DFT results

At the r²SCAN level, Sr6CaTa4V2O21 [C2] shows a mass density of 6.63 g/cm3, an energy above the convex hull of competing phases of 41 meV per atom and a cohesive energy per atom of 6.56 eV atom⁻¹.
At the HSE06 level, KBa5Hf4RuTcO18 [P2/m] shows a mass density of 7.71 g/cm3 and an energy above the convex hull of competing phases of 11 meV per atom.
At the r²SCAN level, Mg4Sc5Ti3S16 [R-3m] shows a mass density of 2.76 g/cm3, an energy above the convex hull of competing phases of 31 meV per atom and a cohesive energy per atom of 5.03 eV atom⁻¹.
At the r2SCAN+rVV10 level, SnGeO4 [Pbcn] shows a mass density of 6.75 g/cm3, an energy above the convex hull of competing phases of 69 meV per atom and a cohesive energy per atom of 5.01 eV atom⁻¹.
According to r2SCAN+rVV10, Mg2Cr3MoTe8 [R-3m] has a mass density of 5.57 g/cm3, an energy above the convex hull of competing phases of 67 meV per atom and a cohesive energy per atom of 3.44 eV atom⁻¹.
According to r²SCAN, Ba3Zn3N4 [Cm] (spin-unpolarized) has a mass density of 5.36 g/cm3 and a cohesive energy per atom of 3.34 eV atom⁻¹.
According to r²SCAN, CaVO2 [Fd-3m] has a mass density of 4.45 g/cm3, an energy above the convex hull of competing phases of 40 meV per atom and a cohesive energy per atom of 5.82 eV atom⁻¹.
At the r²SCAN level, ScZrMn3Co [Cmc21] shows a mass density of 6.42 g/cm3, an energy above the convex hull of competing phases of 37 meV per atom, a cohesive energy per atom of 4.20 eV atom⁻¹ and a total density of states (TDOS) at EF of 0.83 per eV per atom.
According to r²SCAN, Ti2V10Ga3Sb [Pmmm] has a mass density of 6.57 g/cm3, an energy above the convex hull of competing phases of 62 meV per atom, a cohesive energy per atom of 4.45 eV atom⁻¹ and a total density of states (TDOS) at EF of 0.72 per eV per atom.
According to r²SCAN, BaZn2S3 [Pmn21] has a mass density of 4.15 g/cm3, an energy above the convex hull of competing phases of 145 meV per atom and a cohesive energy per atom of 3.63 eV atom⁻¹.
According to r2SCAN+rVV10, Ba2Zn11Mn2As2Te6Se6 [P-4m2] has a mass density of 5.63 g/cm3 and an energy above the convex hull of competing phases of 32 meV per atom.
At the optB86b-vdW level, AgBiI [P-3m1] shows a mass density of 6.64 g/cm3, an energy above the convex hull of competing phases of 155 meV per atom and a total density of states (TDOS) at EF of 0.03 per eV per atom.
At the r2SCAN+U level, CaMgO2 [C2/c] shows a mass density of 3.43 g/cm3.
At the r2SCAN+rVV10 level, CoGaTaS5 [P3m1] shows a mass density of 5.33 g/cm3, an energy above the convex hull of competing phases of 59 meV per atom, a cohesive energy per atom of 4.79 eV atom⁻¹ and a total density of states (TDOS) at EF of 0.30 per eV per atom.
At the r²SCAN level, AuMoN [P21/m] shows a mass density of 13.26 g/cm3, an energy above the convex hull of competing phases of 52 meV per atom, a cohesive energy per atom of 4.93 eV atom⁻¹ and a total density of states (TDOS) at EF of 0.35 per eV per atom.
According to r²SCAN, Ca3RhBi3 [Cmcm] has a mass density of 6.61 g/cm3, an energy above the convex hull of competing phases of 66 meV per atom, a cohesive energy per atom of 3.42 eV atom⁻¹ and a total density of states (TDOS) at EF of 0.35 per eV per atom.
At the r²SCAN level, Ti2ReO6 [Pbcn] shows a mass density of 6.67 g/cm3, an energy above the convex hull of competing phases of 71 meV per atom and a cohesive energy per atom of 6.47 eV atom⁻¹.
According to r2SCAN+rVV10, PtSnO [P-1] has a mass density of 11.93 g/cm3, an energy above the convex hull of competing phases of 85 meV per atom, a cohesive energy per atom of 5.28 eV atom⁻¹ and a total density of states (TDOS) at EF of 0.22 per eV per atom.
According to r²SCAN, BaTiP2 [Pnma] has a mass density of 4.26 g/cm3, an energy above the convex hull of competing phases of 67 meV per atom, a cohesive energy per atom of 4.59 eV atom⁻¹ and a total density of states (TDOS) at EF of 0.03 per eV per atom.
At the r2SCAN+U level, CuFeNbO6 [P21] shows a mass density of 4.94 g/cm3, an energy above the convex hull of competing phases of 61 meV per atom and a total density of states (TDOS) at EF of 0.19 per eV per atom.
At the r²SCAN level, BiRuO3F2 [C2/c] shows a mass density of 6.73 g/cm3, an energy above the convex hull of competing phases of 207 meV per atom and a cohesive energy per atom of 4.17 eV atom⁻¹.
At the r2SCAN+U+rVV10 level, ZrSnGeO6 [Pca21] shows a mass density of 6.42 g/cm3.
At the HSE06+D3 level, V3As2Se3 [P21/m] shows a mass density of 6.06 g/cm3.
According to r²SCAN, Zr3Ti2Mn3 [C2] has a mass density of 6.04 g/cm3, an energy above the convex hull of competing phases of 16 meV per atom, a cohesive energy per atom of 4.60 eV atom⁻¹ and a total density of states (TDOS) at EF of 1.05 per eV per atom.
At the r²SCAN level, Ba3YN3 [P21/m] shows a mass density of 5.48 g/cm3, an energy above the convex hull of competing phases of 153 meV per atom and a cohesive energy per atom of 4.37 eV atom⁻¹.
According to r²SCAN, Be7C2N2 [P-4m2] has a mass density of 2.56 g/cm3, an energy above the convex hull of competing phases of 89 meV per atom and a cohesive energy per atom of 5.29 eV atom⁻¹.
At the r²SCAN level, SrGaO [P63/mmc] shows a mass density of 4.89 g/cm3, an energy above the convex hull of competing phases of 277 meV per atom, a cohesive energy per atom of 4.22 eV atom⁻¹ and a total density of states (TDOS) at EF of 0.17 per eV per atom.
According to r²SCAN, LuGa3O6 [Pna21] has a mass density of 7.03 g/cm3, an energy above the convex hull of competing phases of 71 meV per atom and a cohesive energy per atom of 5.47 eV atom⁻¹.
According to r²SCAN, LuZrMnB6 [Pmma] has a mass density of 7.43 g/cm3, an energy above the convex hull of competing phases of 44 meV per atom, a cohesive energy per atom of 6.37 eV atom⁻¹ and a total density of states (TDOS) at EF of 0.10 per eV per atom.
In the lab, RhBi2 (arsenopyrite, P21/c) shows a density of 11.86 g/cm³ (298 K). According to r2SCAN+rVV10, RhBi2 [P-1] has a mass density of 11.34 g/cm3, an energy above the convex hull of competing phases of 20 meV per atom, a cohesive energy per atom of 3.85 eV atom⁻¹ and a total density of states (TDOS) at EF of 0.18 per eV per atom.
According to r2SCAN+rVV10, Rh2SbTe6 [R-3] has a mass density of 7.69 g/cm3, an energy above the convex hull of competing phases of 21 meV per atom, a cohesive energy per atom of 3.62 eV atom⁻¹ and a total density of states (TDOS) at EF of 0.28 per eV per atom.
At the r²SCAN level, Lu2ZnO4 [Pmc21] shows a mass density of 8.48 g/cm3, an energy above the convex hull of competing phases of 82 meV per atom and a cohesive energy per atom of 6.21 eV atom⁻¹.